HgZnS2 [P3m1] (at 6 GPa) was studied in LDA, where its ΔV/V0 equals -6.898 %.
In2GaAlO6 [R3] (under an applied pressure of 2.5 GPa) was studied in PBE, where its ΔV/V0 equals -1.516 %.
C14 HfFe2 (under an applied pressure of 5 GPa) was studied in PBE, where its ΔV/V0 equals -2.929 %.
CdSnO2 [P4mm] (under an applied pressure of 4.5 GPa) was studied in r2SCAN+rVV10, where its ΔV/V0 equals -8.963 %.
Al3B3N4As2 [P3m1] (under an applied pressure of 1.5 GPa) was studied in r2SCAN+D3(BJ), where its ΔV/V0 equals -3.777 %.
Within PBE, wurtzite InP (under an applied pressure of 1.5 GPa) is found to have a ΔV/V0 of -2.350 %.
Sn2GeSi [P3m1] (at 1.5 GPa) was studied in PBE, where its ΔV/V0 equals -2.815 %.
Within r²SCAN, K6ZnSe4 [P63mc] (under an applied pressure of 1.5 GPa) is found to have a ΔV/V0 of -5.945 %.